DFT results

- Pt2NiZn (P4/mmm): PBEsol+DMFT long-time d-shell moment in the paramagnet (maximum over sites) 0.350 Bohr magnetons, largest instantaneous d-shell moment m_inst 1.034 Bohr magnetons
- Ti2BN (Cmcm): PBEsol+DMFT long-time d-shell moment in the paramagnet (maximum over sites) 0.089 Bohr magnetons, largest instantaneous d-shell moment m_inst 1.550 Bohr magnetons